hexagonal AgScO₂ in P6₃/mmc
functional: DFT (r2SCAN)
energy above the convex hull: 0.0 meV atom⁻¹
cohesive energy: 5.64 eV atom⁻¹
mass density: 5.57 g/cm³

hexagonal La₅ZnSi₃ in P-62m
functional: DFT (r2SCAN)
net spin moment: 0.21 μB/atom

tetragonal Sr₂CoPtN in P4/mmm
functional: DFT (r2SCAN)
unsigned quadrupole coupling constant (QCC) of Co: 1.15 MHz
highest-frequency Co NQR line: 0.246 MHz
principal EFG component Vzz at the N site: -2.28 ×10²¹ V/m²
ηQ(N): 0.01
unsigned quadrupole coupling constant (QCC) of N: 1.13 MHz
highest-frequency N NQR line: 0.846 MHz

tetragonal Sc₂CoPt₃Si₄ in P-4m2
functional: DFT (r2SCAN)
mean atomic volume: 15.6 Å³ per atom

orthorhombic Sc₂Zn₂In in Cmmm
functional: DFT (r2SCAN)
density of states at the Fermi level: 0.75 per eV per atom

cubic InSn₂Bi in Fm-3m
functional: r2SCAN+rVV10
mean atomic volume: 27.7 Å³ per atom

Ba4BiAsO in I4mm
functional: r2SCAN+rVV10
number of electrons in occupied 5p states per Ba atom: 5.9
occupied Ba 5p band center relative to the valence band maximum: -13.40 eV
number of electrons in occupied 6s states per Bi atom: 1.8
occupied Bi 6s band center relative to the valence band maximum: -9.47 eV
number of electrons in occupied 6p states per Bi atom: 4.8
occupied Bi 6p band center relative to the valence band maximum: -0.95 eV

Co2Ni2Ga in R-3m
functional: DFT (r2SCAN)
ε′(633 nm): -7.8
imaginary part of the dielectric constant at a wavelength of 633 nm: 20

monoclinic TiTaC in C2/m
functional: DFT (r2SCAN)
second-order elastic constant C46: -4.4 GPa

cubic CuZnCr₄Se₈ in F-43m
functional: r2SCAN with spin–orbit coupling
copper orbital moment m_orb for S ∥ a: 0.006 μB
chromium orbital moment m_orb for S ∥ a: -0.008 μB

orthorhombic Ti₆O in Cmmm
functional: DFT (r2SCAN)
reflectance at a wavelength of 450 nm: 56 %
reflectance at a wavelength of 550 nm: 59 %
reflectance at a wavelength of 633 nm: 58 %
reflectance at a wavelength of 650 nm: 58 %

Ho5Ni2Bi in I4/mcm
functional: DFT (r2SCAN)
G: 22.7 GPa
modulus of elasticity in tension: 60.9 GPa
lateral contraction ratio ν: 0.34
mass density: 9.88 g/cm³
hydrostatic bulk modulus: 64.7 GPa
universal anisotropic index: 0.92

monoclinic Ba₃Pd₂Sb₄ in C2/m
functional: r2SCAN+rVV10
number of electrons in occupied 5p states per Sb atom: 4.0
EF-referenced center of mass of the occupied Sb 5p partial DOS: -2.58 eV

rhombohedral CaAl₃(BO₃)₄ in R32
functional: DFT (r2SCAN)
K0: 183 GPa

monoclinic Na₂CaUO₄ in P2/m
functional: r2SCAN+U
U–O nearest-neighbor distance: 2.18 Å
Ca–O nearest-neighbor distance: 2.36 Å
Na–O nearest-neighbor distance: 2.43 Å

MgMnGe2O6 in C2/c
functional: r2SCAN+U
conduction-band density-of-states effective mass: 0.37 m0
CB effective density of states at 300 K: 5.6e+18 per cm³
energy of the next same-spin conduction band above the lowest conduction band: 2.02 eV
mh*: 12 m0
valence band DOS mass: 12 m0
Nv at 300 K: 1e+21 per cm³

tetragonal Nb₂PdCu in P4/mmm
functional: DFT (r2SCAN)
mean atomic volume: 15.5 Å³ per atom

tetragonal TiTaNbRh in P4mm
functional: DFT (r2SCAN)
principal EFG component Vzz at the Ti site: 0.53 ×10²¹ V/m²
ηQ(Ti): 0.00
unsigned quadrupole coupling constant (QCC) of Ti: 3.17 MHz
highest-frequency Ti NQR line: 0.680 MHz
principal EFG component Vzz at the Ta site: 2.98 ×10²¹ V/m²
ηQ(Ta): 0.00

orthorhombic TiRuSi in Pnma
functional: DFT (r2SCAN)
CIE L*: 79
CIELAB a* (+ red, − green): -1
colour coordinate b*: 0.00
metric chroma C*ab: 1

monoclinic C₁₀H₁₀Br₂O₂ in Cc
functional: DFT (r2SCAN)
Eg (r2SCAN, no SOC): 1.82 eV

tetragonal MnPd₄Al₅ in P4/mmm
functional: DFT (r2SCAN)
remark: metallic, and in good metals electrons carry most of the heat
B/G: 2.70
P-wave velocity VP: 5.54 km s⁻¹
transverse speed of sound: 2.76 km s⁻¹
Debye-averaged speed of sound: 3.10 km s⁻¹
Debye temperature: 381 K
glass limit of κ_lat: 1.0 W/mK

ZnO in P42/mnm
functional: r2SCAN with spin–orbit coupling
magnitude of the valence-band spin splitting: 0.00 meV
VB spin-splitting coefficient α: 0.00 eV Å
conduction-band spin splitting Δc: 0.00 meV
conduction-band spin-splitting coefficient α: 0.00 eV Å

orthorhombic LaInSnGe in Pmmm
functional: DFT (r2SCAN)
principal EFG component Vzz at the La site: 4.30 ×10²¹ V/m²
ηQ(La): 0.23
unsigned quadrupole coupling constant (QCC) of La: 21.4 MHz
highest-frequency La NQR line: 4.57 MHz
principal EFG component Vzz at the In site: 7.89 ×10²¹ V/m²
ηQ(In): 0.47

cubic GdZn in Pm-3m
functional: DFT (r2SCAN)
G: 32.3 GPa
modulus of elasticity in tension: 82.4 GPa
lateral contraction ratio ν: 0.28
mass density: 8.03 g/cm³
hydrostatic bulk modulus: 61.6 GPa
universal anisotropic index: 0.75
experiment: density = 7.923 g/cm³ (CsCl type, powder, 302 K, X-ray diffraction)

monoclinic KMgInCl₄ in P2₁/m
functional: hybrid DFT (HSE06)
theoretical energy band gap: 4.65 eV

orthorhombic Ba₂Ag₂Au₃ in Cmcm
functional: DFT (r2SCAN)
reflectance at a wavelength of 450 nm: 43 %
reflectance at a wavelength of 550 nm: 52 %
reflectance at a wavelength of 633 nm: 56 %
reflectance at a wavelength of 650 nm: 56 %

monoclinic CuAl₂(P₂O₇)₂ in P2₁/c
functional: r2SCAN+U
theoretical energy band gap: 2.48 eV

monoclinic MnFe₂Zn₆ in C2/m
functional: DFT (r2SCAN)
remark: metallic, and in good metals electrons carry most of the heat
B/G: 2.90
P-wave velocity VP: 4.57 km s⁻¹
transverse speed of sound: 2.22 km s⁻¹
Debye-averaged speed of sound: 2.50 km s⁻¹
Debye temperature: 313 K
glass limit of κ_lat: 0.89 W/mK

rhombohedral Ni₃Rh₃Pt in R-3
functional: DFT (r2SCAN)
D(EF) with spin-orbit interaction: 1.15 per eV per atom
atomization energy per atom with SOC: 4.94 eV atom⁻¹

orthorhombic Y₂Mg₃Au₉ in C222
functional: DFT (r2SCAN)
CIE L*: 83
CIELAB a* (+ red, − green): -2
colour coordinate b*: 6
metric chroma C*ab: 7

orthorhombic Li₅VO(PO₄)₂ in Ibam
functional: r2SCAN+U
net spin moment: 0.12 μB/atom

Ba3Zn4Sn4 in Immm
functional: DFT (r2SCAN)
Zn–Sn nearest-neighbor distance: 2.65 Å
Ba–Zn nearest-neighbor distance: 3.51 Å